Simulation summary

bare TiN(100) surface, reaction Mo(NtBu)2(NMe2)2 → Mo(NtBu)2(NMe2)* + NMe2* (Mo(NtBu)2(NMe2)2 = bis(tert-butylimido)bis(dimethylamido)molybdenum) at a full inhibitor layer of bis(dimethylamino)dimethylsilane (bound by SiMe2(NMe2)2 → SiC4H12N* + C2H6N*; 1.1 per nm²), less one molecule per cell,, supercell area of 1.78 nm² by r²SCAN+rVV10 (remark: an unconfirmed saddle) → Bader charge of the reacting Ti atom at the transition state 1.92 e, Bader charge of the reacting Mo atom at the transition state 1.68 e, Bader charge of the reacting N atom at the transition state -1.12 e